Computed values

When V<sub>O</sub><sup>×</sup> (4-fold site) in monoclinic lanthanum tantalate [C2/c] (relative to the pure elements, supercell of 24 atoms) is calculated with vdW-DF-C09 (remark: doubtful: it includes the strain energy of another functional's geometry), the E<sub>f</sub> is 6.46 eV.

When V<sub>In</sub><sup>×</sup> (site 3 of 4) in trigonal In<sub>4</sub>GaAlN<sub>6</sub> [P3m1] (relative to the pure elements, supercell of 36 atoms) is calculated with SevenNet-0 (machine-learned potential), the E<sub>f</sub> is 5.89 eV.

We ran DFT (PBE) on K<sub>Tl</sub><sup>×</sup> in tetragonal KTlI<sub>2</sub> [P4/mmm] (relative to the pure elements, supercell of 32 atoms) and found that its E<sub>f</sub> is -1.62 eV.

We ran SevenNet-0 (machine-learned potential) on Zr<sub>Pb</sub><sup>×</sup> (site 1 of 2) in orthorhombic Pb<sub>3</sub>ZrTi<sub>2</sub>O<sub>9</sub> [Pmm2] (relative to the pure elements, supercell of 30 atoms) and found that its E<sub>f</sub> is -2.76 eV.

We ran PBE+D3(BJ) on Zn<sub>Te</sub><sup>×</sup> in tetragonal Zn<sub>2</sub>TeSe [P-4m2] (relative to the pure elements, supercell of 32 atoms) (remark: doubtful: it includes the strain energy of another functional's geometry) and found that its E<sub>f</sub> is 2.59 eV.

When V<sub>P</sub><sup>×</sup> (site 1 of 2) in orthorhombic KYPt<sub>2</sub>P<sub>2</sub> [Pmm2] (relative to the pure elements, supercell of 24 atoms) is calculated with PET-MAD-S 1.6 (machine-learned potential), the E<sub>f</sub> is 1.96 eV.

When V<sub>Na</sub><sup>×</sup> in orthorhombic NaLiAu<sub>2</sub>Ge<sub>2</sub> [Imm2] (relative to the pure elements, supercell of 24 atoms) is calculated with PET-OMat-S (machine-learned potential), the E<sub>f</sub> is 1.39 eV.

When Nb<sub>Ta</sub><sup>×</sup> (site 5 of 5) in monoclinic Ta<sub>5</sub>NbN<sub>6</sub> [Pm] (relative to the pure elements, supercell of 24 atoms) is calculated with r2SCAN meta-GGA, the E<sub>f</sub> is 0.02 eV.